Simulation summary

## tetragonal MoCo2Ag (space group P4/mmm, no. 123)
PBEsol results
heat of formation: 0.4 eV/atom

## tetragonal ordered PtGe0.5Si0.5 (space group P4mm, no. 99)
MACE-MPA-0 (machine-learned potential) results
heat of formation: -0.5 eV/atom

## MoZr2C2N (space group P3m1)
PBE results
remark: doubtful: it includes the strain energy of another functional's geometry
heat of formation: -0.9 eV/atom

## tetragonal GeSi5 (space group I-4m2, no. 119)
LDA results
heat of formation: 0.0 eV/atom

## hexagonal Au2CuIn (space group P-6m2, no. 187)
PET-OMAD-S (machine-learned potential) results
heat of formation: 0.0 eV/atom

## trigonal MgGeP2 (space group P3m1, no. 156)
AM05 results
heat of formation: -0.1 eV/atom

## beta-cristobalite SiO2 (space group I-42d, no. 122)
PBEsol results
heat of formation: -2.9 eV/atom
measured: SiO2 (alpha quartz, P3121): formation enthalpy -910.94 kJ/mol

## cubic Ta3InC (space group Pm-3m, no. 221)
r²SCAN results
heat of formation: -0.1 eV/atom